Calculated properties

clean C54-TiSi2(001), surface Ti atom (bonded to 8 Si, and to F of the adsorbate; 0.1 Å above the adsorbate-free surface's top heavy atom) beside intact adsorbed SiF4, adsorbed at an areal density of 0.64/nm² by RPBE ΔSCF on r²SCAN+rVV10 geometries (remark: its lab check passed, but had no case like this; the thin slab distorts; the surface is metastable, as it has a lower form; a bond of the surface opens) => XPS chemical shift of Ti 2p3/2 from the substrate component 0.79 eV
bixbyite diindium trioxide (Ia-3, No. 206), As in an interstitial position, minimum-energy geometry along the jump path by PBEsol (remark: a rival form or path lies close; not checked against measurements) => relaxation volume for q = +3, EF at the VBM 19.6 Å³, relaxation volume in charge state +3 with the Fermi level at the conduction band minimum 35.5 Å³
Ge dangling bond (backed by two Ge and one O) with P in place of the Ge near the interface of Al2O3 on Ge(001), depth 0.8 Å in the Ge, upper (001) face against Al2O3, interface 1 by HISS (remark: one site in one model; one charge is only metastable; the same calculation in HSE06 missed its lab check) => thermodynamic charge-state transition energy (0/-1) from the top of the germanium valence band 1.29 eV, thermodynamic charge-state transition energy (0/-2) from the top of the germanium valence band 0.99 eV
CH3C(CH3)OH* → CH3C(CH2)OH* + H* on Ru(0001) by harmonic transition-state theory on optB88-vdW//rev-vdW-DF2 (remark: the same calculation in rev-vdW-DF2 missed its lab check on barriers) => log10 of the forward rate constant in s⁻¹ at 200 °C 8.3, log10 of the forward rate constant in s⁻¹ at 300 °C 9.1, log10 of the forward rate constant in s⁻¹ at 400 °C 9.7, common logarithm of the rate constant of the back reaction in s⁻¹ per site, at 300 °C and unit coverages 4.9